{"compound": "Al2ZnTe4", "space_group": "C222_1", "method": "DFT-HSE06", "computed energy band gap [eV]": 2.17}
{"compound": "TaHf2LuO8", "space_group": "Fmm2", "method": "GW (G0W0 from r2SCAN)", "computed energy band gap [eV]": 6.34}
{"compound": "TlCdN3O6", "space_group": "Cm", "method": "G0W0 with spin-orbit coupling", "computed energy band gap [eV]": 5.19}
{"compound": "Li2SiO3", "space_group": "Cmc2_1", "method": "DFT-HSE06", "computed energy band gap [eV]": 7.17}
{"compound": "ScLaTeO6", "space_group": "P312", "method": "DFT-HSE06", "computed energy band gap [eV]": 5.14}
{"compound": "CoKF4", "space_group": "Cmcm", "method": "DFT-HSE06", "computed energy band gap [eV]": 4.35}
{"compound": "AlNa3As2", "space_group": "Ibam", "method": "DFT-PBE", "computed energy band gap [eV]": 0.84}
{"compound": "hafnon (HfSiO4)", "method": "evGW0", "computed energy band gap [eV]": 8.57, "measured": "HfSiO4 (amorphous): band gap 6.0 eV"}